Simulation summary

According to a mean-field microkinetic model on r2SCAN+rVV10//rev-vdW-DF2 (worse than guessing on published processes), thermal ALD of Ir on Ir(100) using Ir(CH2CHCH2)(CO)3 and H2 (doses: 10 Pa for 2 s then 100 Pa for 10 s, with 5 s purges) (remark: this model missed its lab check; the precursor already loosens a ligand as it lands; the model has no sink for the precursor's carbon, so any that stays limits growth; self-limited growth) has a net Ir growth per cycle (100 °C) of 1.3 atoms/nm², a net Ir growth per cycle (200 °C) of 0.71 atoms/nm² and a net Ir growth per cycle (300 °C) of 4.2 atoms/nm².